Calculated properties

Mo2WMn6Si3 (C2/m) / PET-OMat-S (machine-learned potential) / formation energy -0.26 eV atom⁻¹
NiSe6Ta2 (C2/m) / BEEF-vdW (remark: doubtful: it includes the strain energy of another functional's geometry) / formation energy -0.61 eV atom⁻¹
Co4PdPt4Ni4 (I4/m) / optPBE-vdW (remark: doubtful: it includes the strain energy of another functional's geometry) / formation energy -0.02 eV atom⁻¹
CuS3ScSn (Cmc2_1) / MACE-MPA-0 (machine-learned potential) / formation energy -0.98 eV atom⁻¹
wolframite-type MgMoO4 / rSCAN (remark: doubtful: it includes the strain energy of another functional's geometry) / formation energy -2.55 eV atom⁻¹; vs measured: MgMoO4 (C2/m): formation enthalpy = -2.384 eV/atom (298 K)
HfMgO3 (R-3) / DFT-PBEsol / formation energy -3.19 eV atom⁻¹
Al2AsIn2Sb3 (P1) / DFT-PBEsol / formation energy -0.12 eV atom⁻¹
O16Sn5Ti3 (C2) / DFT-HSE06 / formation energy -2.27 eV atom⁻¹
C3CoN3Sr3 (P6_3/m) / PET-OMat-S (machine-learned potential) / formation energy -0.68 eV atom⁻¹
Ca2Cu9Sr (C2/m) / PET-MAD-S 1.6 (machine-learned potential) / formation energy -0.08 eV atom⁻¹
CoLaN3 (P-1) / DFT-r2SCAN / formation energy -0.61 eV atom⁻¹
C5Ta4V5W (P3m1) / DFT (LDA) / formation energy -0.49 eV atom⁻¹
Ag6Al6La2Y (Fmmm) / PET-OMat-S (machine-learned potential) / formation energy -0.33 eV atom⁻¹
MoRh4Pt4 (I4/mmm) / SOGGA (remark: doubtful: it includes the strain energy of another functional's geometry) / formation energy -0.19 eV atom⁻¹
Co3Ni3In2 (Fmmm) / DFT-HSE06 (remark: doubtful: it includes the strain energy of another functional's geometry) / formation energy -0.02 eV atom⁻¹
Br2Cl4CsKMn (I-4m2) / WC (remark: doubtful: it includes the strain energy of another functional's geometry) / formation energy -1.60 eV atom⁻¹